Computed values

Compound  Space group  Functional  Result
hexagonal Y2ScN2Cl  #194  r2SCAN  root-mean-square Fermi velocity 3.91 10⁵ m/s; plasma frequency along a 3.13 eV; plasma frequency along b 3.13 eV; plasma frequency along c 1.66 eV
HgCd3  Pm-3m  r2SCAN  root-mean-square Fermi velocity 14.53 10⁵ m/s; plasma frequency along a 9.15 eV; plasma frequency along b 9.15 eV; plasma frequency along c 9.15 eV
cubic MgTi3N4  #221  r2SCAN  root-mean-square Fermi velocity 6.86 10⁵ m/s; plasma frequency along a 5.58 eV; plasma frequency along b 5.58 eV; plasma frequency along c 5.58 eV
hexagonal BaNi3Ge2  #194  r2SCAN  root-mean-square Fermi velocity 4.92 10⁵ m/s; ratio of the middle to the lowest plasma frequency 2.9
cubic LiAuZn2  #225  r2SCAN  root-mean-square Fermi velocity 13.63 10⁵ m/s; plasma frequency along a 8.98 eV; plasma frequency along b 8.98 eV; plasma frequency along c 8.98 eV
cubic Hf3ZrN4  #221  r2SCAN  root-mean-square Fermi velocity 10.98 10⁵ m/s; plasma frequency along a 9.06 eV; plasma frequency along b 9.06 eV; plasma frequency along c 9.06 eV
Sn5Sb6  P4/nmm  r2SCAN  root-mean-square Fermi velocity 12.89 10⁵ m/s; plasma frequency along a 8.50 eV; plasma frequency along b 8.50 eV; plasma frequency along c 2.48 eV
tetragonal Ba2TaNb4O9  #123  r2SCAN  root-mean-square Fermi velocity 5.92 10⁵ m/s; plasma frequency along a 3.69 eV; plasma frequency along b 3.69 eV; plasma frequency along c 0.87 eV